compound & symmetry & case & functional & remark & result \\
\hline
freestanding (101)-oriented Hf0.5Zr0.5O2 thin film 6 cation layers thick, cut from the ferroelectric orthorhombic Pca2_1 phase & - & polar axis c, Hf and Zr in alternate planes, with 3 H2O taken up on each face and 1 × (H⁺ taken off on the positive face and H⁺ added on the negative face) per 37 Å² cell & HSE06 on r2SCAN+rVV10 geometries & not checked against measurements; the bare film is only metastable; sensitive to the arrangement of H & IP − IP_bare (each from the bulk valence band edge and averaged over both faces) -0.83 eV \\
β-PbF2 (111) surface & - & reaction Pb* + 2 F* + H2(g) → Pb vacancy + PbHF(g) + HF(g) at a top Pb atom (originally bonded to 7 F), 1.35 nm² cell & r2SCAN+rVV10 & this method missed its lab check on which materials etch; may include a rearrangement of the surface; the vacancy's form may be peculiar to r2SCAN+rVV10 & overall reaction energy per atom removed 4.10 eV \\
Ruddlesden-Popper Sr5Ti4O13 with 1 Sr replaced by Ba per 2 formula units & - & stress-free, space group Amm2 & r2SCAN+rVV10 & not checked against measurements; its symmetry isn't settled & max. O displacement from ideal site 0.08 Å \\
monoclinic gallium(III) oxide & - & O(i)–Ti(Ga) complex, charge -1, on the Ga site with 6 O at 1.94 to 2.07 Å, atom: Ga with 5 O at 1.89 to 1.93 Å, 1.9 Å from the defect & PBEsol ΔSCF on r2SCAN geometries & such values missed their lab check, which had only other elements & gallium 2p core-electron binding energy minus its value at the same site in the defect-free lattice -0.86 eV; Ga 2p BE shift referenced to the mean over Ga sites in the pristine host -0.80 eV \\
3C-silicon carbide & F-43m, cubic & Mn(Si) defect, 3C polytype, charge -2, spin 5/2, about Td symmetry, nucleus: Mn with 4 C at 2.06 Å, part of the defect and with the most spin & r2SCAN on HSE06 geometries & not checked against measurements & nuclear quadrupole coupling constant of ⁵⁵Mn 0.00 MHz \\
hydroxylated α-Al2O3(1-102), with 4.1 terminal OH and 4.1 bridging OH per nm² & - & surface Al atom (bonded to 5 O, and to N of the adsorbate; 1.6 Å below the adsorbate-free surface's top heavy atom) beside intact adsorbed aniline, coverage 0.82 per nm² & r2SCAN ΔSCF on r2SCAN+rVV10 geometries & - & Al 2p3/2 binding energy shift relative to the substrate peak 0.04 eV; initial-state contribution to the Al 2p3/2 core-level shift relative to the substrate peak 0.02 eV; core-hole screening contribution to the Al 2p3/2 BE shift relative to the substrate signal 0.02 eV \\
C on 1L 1T-SnS2 (one adsorbed atom) & - & - & rev-vdW-DF2 & the same calculation in r2SCAN+rVV10 missed its lab check on barriers; the adatom is metastable, as it's lower once it enters or rearranges the surface; it may sink or react before it hops & hopping diffusion barrier E_hop along the lowest-barrier direction 1.427 eV \\
the transition state of the gas-phase ligand exchange BBr3 + Al(CH3)2Cl → BBr2Cl + Al(CH3)2Br & - & singlet path, step 1 of 2 & ωB97X-D3(BJ) & - & aluminum–bromine distance for the bond that the reaction forms 2.66 Å; Mayer bond order for the aluminum–bromine bond established in the course of the reaction 0.35 \\
amorphous SiO2 on amorphous InGaZnO4 & - & O atom (bonded to 2 O at 1.40 to 1.41 Å with an angle of 107°; bonded to the added O; 6.2 Å into the amorphous InGaZnO4 from the other interface) at interstitial O (charge +2; 6.2 Å into the amorphous InGaZnO4 from the interface) in a stack & r2SCAN ΔSCF on HSE06 geometries & atoms' shifts narrowly missed their lab check; one small model of the interface; includes a wider rearrangement of the stack; an unsure alignment; atoms move off their sites & O 1s binding energy shift relative to the average inside the defect-free amorphous InGaZnO4 4.92 eV \\
amorphous oxide with a metal composition of In:Ga:Zn = 2:1:3 & - & O atom (bonded to 2 In and 2 Zn; to 1 In and 2 Zn without the defect; 2.81 Å from the defect) at interstitial H (charge -1; as H on metal; nearest metals Zn at 1.5 Å, Zn at 1.8 Å, Zn at 1.9 Å, Zn at 2.9 Å and Zn at 3.4 Å) & HSE06 on r2SCAN geometries & such values missed their lab check; a learned potential made the glass; usually not the lowest form at this charge; includes a lasting rearrangement of the glass & C_Q (e²qQ/h) of ¹⁷O 1.53 MHz \\
Cl/Si0.5Ge0.5(100)-(2×1) with two Cl per dimer, one on each atom & - & O atom (bonded to Si and Ge of the surface) of reacted RuO4 (split into O2Ru (on Ge and Si), O (on Ge and Si) and O (on Si)), coverage 0.82 per nm² & PBEsol ΔSCF on r2SCAN+rVV10 geometries & not checked against measurements; one random arrangement of the alloy; other products may be lower & O 1s binding energy shift relative to O bonded to Ru in gas-phase RuO4 -2.87 eV \\
TiN(001)/monoclinic HfO2(010)/TiN(001) capacitor with excess oxygen (7.5 atoms/nm²) & - & O on N's site (0.3 Å into the electrode from the electrode's outer plane; nearest its centre are O at 0.0 Å, Ti at 2.0 Å and Ti at 2.0 Å) in a stack & PBEsol on r2SCAN geometries & atoms' shifts narrowly missed their lab check; one small model of the interface & defect-induced N 1s XPS binding energy shift in the initial-state approximation for the one atom of the higher-valued of 2 types located 2.9 Å from the center of the defect 0.22 eV; initial-state shift in the 2p binding energy of one titanium atom caused by the defect centered 2.9 Å away 0.00 eV; initial-state shift in the 1s binding energy of one nitrogen atom caused by the defect centered 3.0 Å away 0.01 eV; initial-state shift in the 1s binding energy of one nitrogen atom caused by the defect centered 3.1 Å away -0.02 eV; initial-state shift in the 1s binding energy of one oxygen atom caused by the defect centered 3.1 Å away 0.07 eV; initial-state shift in the 1s binding energy of one nitrogen atom caused by the defect centered 3.2 Å away -0.01 eV \\
N dangling-bond site backed by two Si with F added, close to the Si3N4/polar-GaN interfaces & - & 1.8 Å into the amorphous Si3N4 from interface 2, the N face, (000-1), of GaN against Si3N4 & HISS & one site in one model; shallow levels aren't counted; a lower structure may be missing; the passivant doesn't stay bonded at the defect; the defect moves or rebonds away from this site; the carrier is trapped on other atoms nearby & equilibrium charge state with EF = E_VBM of GaN 1 e; stable charge state for the Fermi level at the GaN conduction band minimum -2 e \\
SiH3SiH2SiH2* → SiH3SiH2* + SiH2* on Si/Ti-terminated Ti5Si3(0001) & - & - & harmonic transition-state theory on optB88-vdW//rev-vdW-DF2 & the same calculation in rev-vdW-DF2 missed its lab check on barriers; the program warned about an electronic state; an adsorbate has partly split; only an estimate, as no saddle converged & log10 k_fwd (s⁻¹) at 200 °C 3.9; log10 k_fwd (s⁻¹) at 300 °C 5.5; log10 k_fwd (s⁻¹) at 400 °C 6.6 \\
SiHCl3 on Co/Si-terminated CoSi(100) with 3.2 Me-amd nm⁻² preadsorbed & - & 1.56 nm² cell, Me-amd: N,N'-dimethylacetamidinate & rev-vdW-DF2 & the layer has a lower arrangement that the search missed & total net Bader charge summed over the adsorbate atoms -0.01 e; Δφ on adsorption 0.20 eV; maximum harmonic vibrational wavenumber of the adsorbate 2240 cm-1 \\
amorphous InGaZnO4 & - & Ga atom (bonded to 4 O; to 5 O without the defect; 3.93 Å from the defect) at an O vacancy with one H 2.3 Å away (charge -1; as H on metal; the missing O was bonded to 3 In and 1 Ga; the metals nearest to the vacant site are In at 1.9 Å, In at 1.9 Å, Ga at 2.1 Å, In at 2.6 Å and Ga at 3.6 Å) & r2SCAN & not checked against measurements; a learned potential made the glass; it may ionize in a larger cell; metals trap two of the electrons, and in HSE06 such forms are almost never as stable as charge +1; without the cell's charged background, about 0.2 eV higher per unit of positive charge; with the core hole its sign may differ & Ga 1s BE shift (initial state only) vs. mean Ga BE of the defect-free film -0.42 eV; defect-induced initial-state shift in the Ga 1s binding energy of the same atom -0.30 eV \\
A-lanthana & - & C(O) defect, net spin 1 μB at charge -1 and 0 μB at charge -2 & r2SCAN + one-dimensional multiphonon theory with HSE06 coupling & other routes probably dominate; depends on where the coupling is taken; such values missed their lab check badly, and real capture can be far faster & direct nonradiative multiphonon electron capture cross section at T = 300 K, initial charge state -1 2.9e-21 cm² \\
Zr (zirconium) & P63/mmc, hexagonal & one fluorine atom captured by a single vacancy, F next to 5 Zr, including the vacancy's formation, F taken from F2 gas & r2SCAN+rVV10 on rescaled r2SCAN geometries & not checked against measurements & solution energy without ZPE correction -2.50 eV; ΔE_sol (with r2SCAN ZPE correction) -2.48 eV \\
Pt2Al3 & P-3m1 & interstitial N, having pushed one Pt off its site & r2SCAN & not checked against measurements; a lower pair with a displaced host atom isn't counted & ΔEf relative to the most stable N site (Pt-rich limit set by E_f = 0 for a native defect) 0.00 eV; ΔEf relative to the most stable N site (Al-rich limit set by E_f = 0 for a native defect) 2.00 eV; ΔEf relative to the most stable N site (midpoint chemical potentials) 0.70 eV \\
initially bare Si(111), with adatoms and rest atoms (2×2), after adsorbing 1.3 F per nm² & - & reaction HF(g) → F(surface) + 1/2 H2(g), 1.53 nm² cell & HSE06//r2SCAN+rVV10 & r2SCAN+rVV10 missed its lab check on metals & avg. reaction energy, zero to current coverage -1.86 eV \\
substrate-free (0001) slab of 6 cation planes cut from hexagonal La2O3 (space group P-3m1) & - & indexed on a 3.9 × 3.9 × 6.1 Å cell, 2×2 cell, bare, doped with 2 Sr for La and 1 O vacancy per 53 Å² cell, dopants in the middle layers & PBEsol on r2SCAN+rVV10 geometries & not checked against measurements & solution energy (taking up rock-salt SrO and giving off hexagonal La2O3) 0.600 eV per Sr; abs. change in face-to-face E_vac offset (doped vs. undoped) 0.19 eV \\
adsorbed atomic N on Al-terminated Ni2Al3(10-11) & - & - & rev-vdW-DF2 & this method missed its lab check & formation energy relative to NH3(g) and H2(g) -1.27 eV \\
α-quartz silicon dioxide & - & Cu(i)–Ga(Si) complex, charge 0, atom: Cu with 4 O at 1.98 to 2.41 Å, part of the defect & r2SCAN ΔSCF & such values missed their lab check, which had only other elements & Cu 2p BE shift referenced to the Cu_i defect with charge +1 -1.59 eV; Cu 2p BE shift due to initial-state effects, relative to the Cu_i defect at q = +1 -1.64 eV; final-state component of the Cu 2p CLS (vs. Cu_i with q = +1) 0.05 eV \\
SiO adsorbed on the Si-terminated Mo3Si(110) surface precovered with 17.7 Si atoms/nm² & - & 1.35 nm² cell & optB88-vdW//rev-vdW-DF2 & the same calculation in rev-vdW-DF2 missed its lab check on clean surfaces; the surface itself rearranges; the search may have missed a lower arrangement of the layer & adsorption energy E_ads (negative = bound) -2.71 eV; adsorption energy difference from the bare surface (positive if weaker) -0.19 eV \\